DFT results

- Co2La2S5 (P21/c, No. 14): r2SCAN+rVV10 formation energy per atom -1.57 eV atom⁻¹
- Zr2Hf6C (Pmn21, No. 31): r2SCAN meta-GGA formation energy per atom -0.21 eV atom⁻¹
- Al2MoTe4 (C2/m): r2SCAN+rVV10 atomic volume 33.2 Å³/atom
- Mn3CAs (P-4m2): r2SCAN meta-GGA formation energy per atom -0.13 eV atom⁻¹
- Al2TeS5 (P1, No. 1): r2SCAN+rVV10 formation energy per atom -0.73 eV atom⁻¹
- CoRuO5B (P21/c, No. 14): r2SCAN+U formation energy per atom -1.60 eV atom⁻¹
- Gd2UHfO8 (Pmm2): HSE06 hybrid DFT calculated band gap Eg 2.58 eV
- Zn3NiS5 (P21): r2SCAN+rVV10 theoretical density 4.26 g cm⁻³, energy above the convex hull of competing phases 108 meV per atom, atomization energy per atom 3.51 eV atom⁻¹
- Ti3N4 (P4122): the learned potential PET-MAD, at its own relaxed structure and not DFT's V0 (MLIP-relaxed structure) 10.68 Å³/atom, ML-potential energy of formation for structures optimised with the same potential -1.607 eV atom⁻¹, MLIP energy above competing phases (MLIP-relaxed structures) 106 meV per atom
- Co3CrZr4As4 (Pm, No. 6), double counting: fixed, bands: pbesol, kelvin: 600: PBEsol+DMFT at 600 K with a fixed double counting, paramagnetic energy gap from paramagnetic DMFT 0.0 eV, largest long-lived local moment along one axis in paramagnetic DMFT 1.86 μB, largest equal-time local moment along one axis in DMFT 2.65 μB
- CrMn2SbS6 (Cm, No. 8): r2SCAN+U+rVV10 theoretical density 3.95 g cm⁻³, energy above the convex hull of competing phases 58 meV per atom, electronic density of states at the Fermi level N(EF) 0.16 per eV per atom
- Be13Si2P6 (I-43m, No. 217): r2SCAN meta-GGA theoretical density 2.20 g cm⁻³, energy above the convex hull of competing phases 100 meV per atom, atomization energy per atom 3.92 eV atom⁻¹